Computed values

At the PBE level, MnFe$_2$Co$_8$Ni (space group #35) shows an electronic density of states near the Fermi level (within about 0.4 eV) of 1.198 states/eV per atom, a spin polarization ratio near the Fermi energy of -43.50 % and a maximum site-projected spin moment of 2.884 μ_B.

At the r2SCAN level, rocksalt germanium selenide (space group #225) shows a Voigt–Reuss–Hill shear modulus of 43.81 GPa, an E$_{Hill}$ of 105.8 GPa, a second-order elastic constant C$_{11}$ of 171.1 GPa, a second-order elastic constant C$_{12}$ of 5.02 GPa, a second-order elastic constant C$_{44}$ of 27.71 GPa and a Poisson's ratio (Hill) of 0.208.

At the MACE-MPA-0 (machine-learned potential) level, LaYO$_3$ (lanthanum yttrium oxide) (space group #164) (remark: without LO-TO splitting) shows a maximum zone-center phonon frequency (no LO-TO splitting) of 554 cm-1.

At the PBE level, ScNbH2 (space group Pmmm) shows a longest Nb–X distance (X = first-shell neighbor) of 1.928 angstrom.